formula & system & method & remark & result \\
\hline
ion-pair production in the gas phase (e + RuBr$_{2}$(CO)$_{4}$ → CO⁺ + RuBr$_{2}$(CO)$_{3}$⁻ + e) & - & r2SCAN-D4//ωB97X-D3(BJ) & not checked against measurements & thermochemical threshold at 0 K 12.15 eV \\
gas-phase dissociative ionization e⁻ + Ga(allyl)Me2 → GaMe2⁺ + allyl + 2 e⁻ & - & r2SCAN-D4//ωB97X-D3(BJ) & not checked against measurements & thermochemical threshold at 0 K 8.31 eV \\
zinc-blende BP & Co$_{B}$, 1 × 10²⁰ cm⁻³ defects in the +1 charge state, 1 unpaired electron each, excluding scattering by free carriers & r2SCAN + T-matrix and Boltzmann transport & this method missed its lab check on dopants that give free carriers; leaves out scattering by the defect's spin or reorientation; rough, as its spin state depends on the k-points & κ$_{lat}$(200 K) 140 W m⁻¹ K⁻¹; κ$_{lat}$(400 K) 81.5 W m⁻¹ K⁻¹; κ$_{lat}$(600 K) 62.4 W m⁻¹ K⁻¹ \\
polar orthorhombic ZrO$_{2}$ (space group Pca2_1) with 3.12% of the cations replaced by Zn and 3.12% by Mo & cell and ions relaxed to zero stress, single Zr$_{30}$ZnMoO$_{64}$ SQS cell, single-domain state, 1 along the long axis, 3 along P measured from the fluorite phase & r2SCAN+rVV10 & not checked against measurements & elastic tensor component C$_{44}$ 82 GPa; elastic tensor component C$_{55}$ 81 GPa; elastic tensor component C$_{66}$ 112 GPa \\
Rh(CH$_{2}$CHCH$_{2}$)(CO)* → Rh(CH$_{2}$CHCH$_{2}$)* + CO* on Al/Rh-terminated RhAl(110) & - & rev-vdW-DF2 & this method missed its lab check & intrinsic activation energy of the surface step, from the adsorbed reactant 0.70 eV \\
diamond cubic Si & (H$_{i}$–Pd$_{Si}$) defect complex, charge -1, C1 but nearly Cs symmetry, atom: the defect's H, with 1 Pd as neighbours & DFT (r2SCAN) & the structure may be metastable in r2SCAN; the ground state's spin is unsure & largest principal self-force constant with all other atoms frozen 12.5 eV/Å²; on-site force constant along the intermediate principal axis (all other atoms fixed) 0.53 eV/Å²; smallest eigenvalue of the on-site force-constant matrix with all other atoms held fixed 0.25 eV/Å²; harmonic zero-point energy difference (H minus D) 44 meV \\
the gas-phase dissociative ionization e⁻ + BMe2(OEt) → BMe2⁺ + OEt + 2 e⁻ & - & ωB97M-V//ωB97X-D3(BJ) & not checked against measurements; a structure keeps a stray imaginary mode & thermochemical threshold at 0 K 11.70 eV \\
amorphous HfO2 with 6.7 OH per nm² & reaction O-H* + Hf(NEtMe)4 → O-Hf(NEtMe)3* + HNEtMe (Hf(NEtMe)4 = tetrakis(ethylmethylamido)hafnium) at a full inhibitor layer of bis(dimethylamino)dimethylsilane (bound by SiMe2(NMe2)2 + H* → SiC4H12N* + C2H7N; 1.7 per nm²), less one molecule per cell,, 1.19 nm² cell & r2SCAN+rVV10 & not checked against measurements; crowded by its periodic images; one patch of a glass that a learned potential made; other bonds change too & E$_{a}$ from the adsorbed state 0.03 eV \\
isolated Rh adatom at an Si-alloyed A-type step edge on Rh(111) (Si in alternate edge sites) & - & transition-state theory on RPBE with PBEsol's prefactor & the same calculation in r2SCAN+rVV10 missed its lab check on barriers; the adatom is metastable, as it's lower once it enters or rearranges the surface; the added element's arrangement is assumed & per-path rate constant for interlayer hopping down the step at 25 °C 1300 s⁻¹; per-path rate constant for interlayer hopping down the step at 100 °C 100000 s⁻¹; per-path rate constant for interlayer hopping down the step at 250 °C 1.4e+07 s⁻¹; per-path rate constant for interlayer hopping down the step at 400 °C 2.2e+08 s⁻¹ \\
amorphous gallium zinc oxide with an atomic Ga:Zn ratio of 1:2 & O atom (bonded to 1 Ga and 3 Zn; 2.91 Å from the defect) at interstitial H (charge +1; as a hydroxyl; nearest metals Zn at 2.5 Å, Zn at 2.5 Å, Zn at 2.7 Å, Zn at 2.9 Å and Zn at 3.2 Å) & LAK on r2SCAN geometries & such values missed their lab check; a learned potential made the glass; includes a lasting rearrangement of the glass & ¹⁷O NMR quadrupolar coupling parameter C_Q 1.73 MHz \\
P substituting for one Ta atom at a depth of 0.8 Å in Si-terminated TaSi$_{2}$(10$\bar{1}$2) & phosphorus relaxes away from the ideal site & BEEF-vdW on rescaled rev-vdW-DF2 geometries & the same calculation in rev-vdW-DF2 missed its lab check on pure metals & substitution energy of P for Ta (P referenced to gas-phase PH$_{3}$ minus 3/2 H$_{2}$, Ta to solid Ta) 1.59 eV \\
amorphous indium gallium oxide with an atomic In:Ga ratio of 3:1 & O atom (neighbours Ga at 1.86 Å (which has 4 O), In at 2.13 Å (5 O), In at 2.21 Å (5 O); 2.43 Å from the defect) at an O vacancy (charge +2; the missing O was bonded to 3 In and 1 Ga; nearest metals In at 2.2 Å, Ga at 2.3 Å, In at 2.3 Å, In at 2.8 Å and Ga at 3.1 Å) & LAK on r2SCAN geometries & such values missed their lab check; a learned potential made the glass; the sign means little, as η is near 1 & ¹⁷O NMR quadrupolar coupling parameter C_Q -4.34 MHz; electric field gradient asymmetry parameter 0.91 \\